{"formula": "Au₃MgSr₃(201̄) surface", "sg": "C2/m", "xc": "DFT (r2SCAN)", "γ_surf [J/m^2]": 0.49}
{"formula": "F₂O₃Te₂(001) surface", "sg": "P1̄", "xc": "r²SCAN+D4", "γ_surf [J/m^2]": 0.26}
{"formula": "InSbSn₂(211) surface", "sg": "I4̄2d", "xc": "r²SCAN+rVV10", "γ_surf [J/m^2]": 0.64}
{"formula": "Ba₂Hf₃O₈(311̄) surface", "sg": "C2/m", "xc": "DFT (r2SCAN)", "γ_surf [J/m^2]": 0.73}
{"formula": "Cd₁₁CuHg₁₂O₂₄(112̄) surface", "sg": "C2/m", "xc": "DFT (r2SCAN)", "γ_surf [J/m^2]": 0.77}
{"formula": "CrNbO₆Ti(100) surface", "sg": "P4₂nm", "xc": "r²SCAN+U+rVV10", "γ_surf [J/m^2]": 1.49}
{"formula": "Nb₃S₄(213̄0) surface", "sg": "P6₃/m", "xc": "DFT (r2SCAN)", "γ_surf [J/m^2]": 0.93}
{"formula": "ScGeO", "sg": "P4/nmm", "case": "(101) surface", "xc": "DFT (r2SCAN)", "γ_surf [J/m^2]": 0.92}
{"formula": "AlIn₈Sc₇Se₁₆(001) surface", "sg": "C2/m", "xc": "DFT (r2SCAN)", "γ_surf [J/m^2]": 0.09}
{"formula": "HfSbTi(112) surface", "sg": "I4/mmm", "xc": "DFT (r2SCAN)", "γ_surf [J/m^2]": 1.44}
{"formula": "GdGa3", "sg": "P63/mmc", "case": "(0001) surface", "xc": "DFT (r2SCAN)", "γ_surf [J/m^2]": 1.18}
{"formula": "Ag₄Al₄Sc₃(105) surface", "sg": "Immm", "xc": "DFT-LDA", "γ_surf [J/m^2]": 1.42}
{"formula": "diiron silicide(101̄0) surface", "sg": "P3̄m1", "xc": "DFT (r2SCAN)", "γ_surf [J/m^2]": 2.18}
{"formula": "Se₂Y₃(011̄5) surface", "sg": "R3̄m", "xc": "DFT (r2SCAN)", "γ_surf [J/m^2]": 0.62}
{"formula": "Ni₂W(013) surface", "sg": "Immm", "case": "no spin", "xc": "DFT (r2SCAN)", "γ_surf [J/m^2]": 2.96}
{"formula": "Co₂Ge₂Pr(001) surface", "sg": "I4/mmm", "xc": "DFT (r2SCAN)", "γ_surf [J/m^2]": 1.35}